compound, case, method, remark, result
α-Al2O3, "complex of an yttrium dopant on an aluminum site and a missing oxygen atom, charge +2, atom: Y with 8 O at 2.08 to 3.03 Å, part of the defect", HSE06 ΔSCF on r²SCAN geometries, "such values missed their lab check, which had only other elements", core-level Y 3d binding-energy shift (relative to Y on Al's site at charge 0) 2.21 eV
layer of H adatoms on Mo(111), H coverage of 15.5 atoms/nm², rev-vdW-DF2, this method missed its lab check on pure metals, "mean adsorption energy per H atom (H taken from gaseous ½ H2, negative if exothermic) -0.49 eV"